Task: estimate the DFT (LDA) result for a (10-10)-oriented surface of hexagonal Mn5Ir in No. 189 (t_film = 3.8 Å) (remark: doubtful: it includes the strain energy of another functional's geometry).
Answer: E_surf 4.06 J m⁻²

Q: What does DFT-PBEsol give for a (10-10)-oriented surface of hexagonal CaBi in No. 194 (t_film = 8.4 Å) (remark: doubtful)?
A: The near-Fermi-level density of states (DOS, window half-width ≈ 0.2 eV) is 0.319 states/eV per atom.

Task: estimate the DFT-PBEsol result for trigonal Co7NiCu4 in No. 156.
Answer: near-Fermi-level density of states (DOS, window half-width ≈ 0.4 eV) 0.852 states/eV per atom, electron spin polarization in an energy window around E_F -40.21 %, Voigt–Reuss–Hill shear modulus 87.27 GPa, E_Hill 230.0 GPa, elastic stiffness coefficient c11 354.2 GPa and elastic stiffness coefficient c12 178.1 GPa

Task: estimate the MS-PBEl result for a (001)-oriented surface of tetragonal Li2SnF6 in No. 136 (t_film = 9.2 Å) (remark: doubtful: it includes the strain energy of another functional's geometry).
Answer: E_surf 0.18 J m⁻²